{"formula": "dissociative electron capture by gaseous GeCl(NH2) to give Ge(NH2) + Cl⁻", "xc": "B2GP-PLYP-D3(BJ)//ωB97X-D3(BJ)", "remark": "not checked against measurements", "thermodynamic threshold energy at 0 K [eV]": 0.64}
{"formula": "H-atom loss on electron ionization of gaseous PHCl2 (products: PCl2⁺ + H + 2 e⁻)", "xc": "ωB97M-V//ωB97X-D3(BJ)", "remark": "not checked against measurements", "thermodynamic threshold energy at 0 K [eV]": 11.56}
{"formula": "gas-phase dissociative ionization e⁻ + SiHMe(OEt) → SiHMe + OEt⁺ (rearranged) + 2 e⁻", "xc": "PBE0-D3(BJ)//ωB97X-D3(BJ)", "remark": "not checked against measurements", "thermodynamic threshold energy at 0 K [eV]": 10.14}
{"formula": "EI fragmentation C4H2 + e⁻ → [CH]⁺ + CHCC + 2e⁻ (gas phase)", "case": "parent molecule: butadiyne", "xc": "PBE0-D3(BJ)//ωB97X-D3(BJ)", "thermodynamic threshold energy at 0 K [eV]": 19.84}